compound; space group; functional; result
Sr2AuN; Cmcm, #63; HSE06 with spin-orbit coupling; "inversion energy by HSE06 (negative if inverted) 1.24 eV; band gap by HSE06 with spin-orbit coupling 0.07 eV; topological band gap by HSE06 0.00 eV"
AgF; Pm-3m, #221; HSE06 with spin-orbit coupling; "inversion energy by HSE06 (negative if inverted) 2.04 eV; band gap by HSE06 with spin-orbit coupling 1.18 eV; topological band gap by HSE06 0.00 eV"
ThCuBiO; P4/nmm, #129; HSE06 with spin-orbit coupling; "inversion energy by HSE06 (negative if inverted) -0.47 eV; topological band gap by HSE06 0.00 eV"
BaGa2H2; P-3m1, #164; HSE06 with spin-orbit coupling; "inversion energy by HSE06 (negative if inverted) 0.18 eV; band gap by HSE06 with spin-orbit coupling 0.00 eV; topological band gap by HSE06 0.00 eV"
half-Heusler ScNiBi; -; HSE06 with spin-orbit coupling; "inversion energy by HSE06 (negative if inverted) 0.96 eV; band gap by HSE06 with spin-orbit coupling 0.18 eV; topological band gap by HSE06 0.00 eV"
Pb2OSe; P21/m, #11; HSE06 with spin-orbit coupling; "inversion energy by HSE06 (negative if inverted) 1.99 eV; band gap by HSE06 with spin-orbit coupling 1.69 eV; topological band gap by HSE06 0.00 eV"
AlGePo; R-3m, #166; HSE06 with spin-orbit coupling; "inversion energy by HSE06 (negative if inverted) 0.12 eV; band gap by HSE06 with spin-orbit coupling 0.12 eV; topological band gap by HSE06 0.00 eV"
Bi4SnS7; P-3m1, #164; HSE06 with spin-orbit coupling; "inversion energy by HSE06 (negative if inverted) 0.52 eV; band gap by HSE06 with spin-orbit coupling 0.46 eV; topological band gap by HSE06 0.00 eV"